Computed values

crystal & space group & case & theory & remark & volume [A^3/atom] \\
\hline
tetragonal Ge3Si2C & I-4m2 & 5 GPa & r²SCAN & - & 17.2 \\
rhombohedral YAl3 & R-3m & - & MS-B86bl & - & 19.3 \\
trigonal SrLaAg2Ga2 & P-3m1 & -1.2% strain applied along the [11-20] axis & HSE & doubtful: it relaxed to a cell whose proportions differ from the given one's by over 8% & 25.4 \\
monoclinic BiSbAlS4Br & Cm & - & r2SCAN+D3(BJ) & - & 23.4 \\
trigonal RbLi2ScSb2 & P-3m1 & - & r²SCAN & - & 27.2 \\
orthorhombic Ga2Al2N3Sb & Cmm2 & - & GGA-PBEsol & - & 14.5 \\
orthorhombic In2GaBP3Sb & Amm2 & - & TM & doubtful: the cell isn't fully relaxed & 21.9 \\
monoclinic CsGeFBr2 & P21/m & - & DFT-LDA & - & 26.9 \\
cubic LuCu4In & F-43m & - & GGA-PBEsol & - & 14.7 \\
orthorhombic Cs4AgI3 & Cmmm & 8 GPa & HISS+SOC & - & 38.2 \\
monoclinic Li2AlGaI8 & C2 & -1.5% strain applied along the [001] axis & SevenNet-l3i5 (machine-learned potential) & - & 44.2 \\
monoclinic NaLi2N9 & C2/m & - & r²SCAN & - & 11.8 \\